{"formula": "polar o-phase (Pca21) Hf₀.₅Zr₀.₅O₂ (001) film with 6 layers of metal ions and vacuum on both sides", "case": "polar axis c, Hf and Zr in alternate planes, with 2 × (OH⁻ added on the positive face and H⁺ added on the negative face) per 26 Å² cell, faces named by its polarization as cut", "xc": "r2SCAN+rVV10", "remark": "not checked against measurements; the film left that phase as it relaxed, and what it became depends on the search", "excess energy per surface area (mean of both faces, relative to the crystal and free H2O at 0 K) [J/m²]": 0.456, "energy relative to the bulk monoclinic (P21/c) phase and free H2O at 0 K [meV per cation]": 164.8}
{"formula": "α-Al₂O₃(0001) (hydroxylated, bridging OH: 15.3 nm⁻²)", "case": "band of the bend of OH bonded to two Al (the lower in wavenumber of 2 such; one mode per cell) at the reacting site before the step O-H* + SiH3(NSi2H6) → O-SiH3* + disilazane, 1.4 nm² per periodic cell", "xc": "DFT-PBEsol", "remark": "not checked against measurements; less sure, as it couples to atoms that were held", "infrared intensity (per cell, field normal to the surface) [km/mol]": 6.1}
{"formula": "fluorine interstitial defect in a-Ga-Zn-O, Ga/Zn = 2/1", "case": "q = -1, fluoride, d(F–Zn) = 1.97 Å, 2.03 Å, 2.48 Å", "xc": "DFT-r2SCAN", "remark": "a learned potential made the glass", "highest harmonic wavenumber of the defect's atoms, with the host held [cm-1]": 415, "Bader charge of that F [e]": -0.81}
{"formula": "Sc in place of one Mo atom 5.0 Å below the Si-terminated tetragonal MoSi2(112) surface", "xc": "RPBE on rescaled rev-vdW-DF2 geometries", "remark": "the same calculation in rev-vdW-DF2 missed its lab check on pure metals", "substitution energy (Sc taken from solid Sc, Mo returned to solid Mo) [eV]": 1.50}
{"formula": "gaseous C6H5I⁻", "case": "doublet, anion of: iodobenzene", "xc": "ωB97X-D3(BJ)", "zero-point energy [eV]": 2.380}
{"formula": "the gas-phase ion-pair formation e⁻ + Ti(CF3)Cl3 → TiCl3⁻ + CF3⁺ + e⁻", "xc": "ωB97M-V//ωB97X-D3(BJ)", "remark": "not checked against measurements", "thermochemical threshold energy at 0 K [eV]": 8.62}
{"formula": "wurtzite GaN", "case": "Li-for-Ga substitution paired with H in an interstitial position, overall spin moment 2 μB when the defect charge is +1, 1 μB when it is 0", "xc": "HISS", "remark": "such values missed their lab check", "vertical emission energy if radiative (electron capture at charge +1) [eV]": 2.75, "vertical photoionization energy (hole release from charge +1) [eV]": 1.31}
{"formula": "slab model of the tetragonal ZrO₂ (001) surface (P42/nmc, free-standing, 6 cation layers)", "case": "planes indexed using lattice constants 3.6, 3.6, 5.2 Å, after adsorption of 4 H₂O on each face of the 26 Å² cell", "xc": "LDA on r2SCAN+rVV10 geometries", "remark": "not checked against measurements; it may have no barrier to the lower form; only metastable", "energy relative to the bulk monoclinic (P21/c) phase and free H2O at 0 K [meV per cation]": -420.0}
{"formula": "a single N adatom on Ti(0001)", "xc": "DFT-PBEsol", "remark": "the program warned about an electronic state", "distance to the nearest Ti atom (at its lowest site) [Å]": 1.93, "height above the clean surface's outermost atom (at its lowest site) [Å]": 0.27, "magnitude of its Hirshfeld spin moment (at its lowest site) [μB]": 0.00}
{"formula": "isolated slab of 6 cation layers cleaved from bulk rutile SnO₂ (P42/mnm) along the (100) plane", "case": "under -2% biaxial strain, clean surfaces", "xc": "HSE06 on r2SCAN+rVV10 geometries", "remark": "not checked against measurements", "surface energy (mean of both faces, relative to the equally strained crystal) [J/m²]": 1.29, "energy relative to the bulk rutile (P42/mnm) phase without strain [meV per cation]": 416.1, "energy of the equally strained crystal that it was cut from relative to the bulk rutile (P42/mnm) phase without strain [meV per cation]": 23.8, "magnitude of the difference between its faces' vacuum levels [eV]": 0.00}
{"formula": "aqueous [BiCl(OH)(H2O)4]⁺", "case": "pentagonal pyramidal, singlet", "xc": "ωB97M-V/SMD//B3LYP-D4 with no outer waters", "intrinsic atomic orbital charge on Bi [e]": 1.68, "intrinsic atomic orbital charge on the Cl ligand [e]": -0.60, "mean intrinsic atomic orbital charge per water ligand [e]": 0.11, "intrinsic atomic orbital charge on the hydroxide ligand [e]": -0.54, "intrinsic atomic orbital charge on the most positive H [e]": 0.430}
{"formula": "amorphous In2O3", "case": "O atom (bonded to 4 In; 3.03 Å from the defect) at an O vacancy holding one H (charge -1; as H on metal; the missing O was bonded to 3 In; nearest metals In at 2.1 Å, In at 2.4 Å, In at 2.5 Å, In at 3.2 Å and In at 3.6 Å)", "xc": "HSE06 on r2SCAN geometries", "remark": "such values missed their lab check; a learned potential made the glass; it may ionize in a larger cell; metals trap two of the electrons, and in HSE06 such forms are almost never as stable as charge +1; includes a lasting rearrangement of the glass", "quadrupole coupling C_Q of ¹⁷O [MHz]": -2.92}
{"formula": "amorphous SiO2 with 4.1 OH per nm²", "case": "bis(tert-butylimido)bis(dimethylamido)molybdenum adsorbed on a full inhibitor layer of bis(dimethylamino)dimethylsilane (bound by SiMe2(NMe2)2 + H* → SiC4H12N* + C2H7N; 2.1 per nm²), 1.45 nm² cell, gas at 10 Pa", "xc": "transition-state theory on rev-vdW-DF2//r2SCAN+rVV10", "remark": "not checked against measurements; one patch of a glass that a learned potential made; the slab has a lower form; with estimated vibrations", "log10 of the equilibrium fractional coverage by the intact molecule, ignoring reactions (250 °C)": -9.7}
{"formula": "the reaction SiHOH* → SiOH* + H* on Si-terminated Mo5Si3(110)", "xc": "harmonic transition-state theory on rev-vdW-DF2", "remark": "this method missed its lab check on barriers; the barrier may be too low, as DFT didn't follow the whole path", "log10 of the forward rate constant in s⁻¹ (200 °C)": 7.7, "log10 of the forward rate constant in s⁻¹ (300 °C)": 8.6, "log10 of the forward rate constant in s⁻¹ (400 °C)": 9.2, "log10 of the backward rate constant in s⁻¹ (300 °C, per site at unit coverages)": 6.0}
{"formula": "gaseous Ti(tBu)Cl3⁻", "case": "doublet, anion of: (tert-butyl)trichlorotitanium", "xc": "ωB97X-D3(BJ)", "largest Cl-Ti-Cl angle [degrees]": 115}
{"formula": "SiFI on the Si-terminated C49-TiSi₂(021) surface (a < c < b)", "xc": "rev-vdW-DF2", "net Bader charge on the adsorbate [e]": -0.15, "work function change on adsorption (one adsorbate per 1.36 nm²) [eV]": 0.12, "highest harmonic wavenumber of the adsorbate [cm-1]": 798}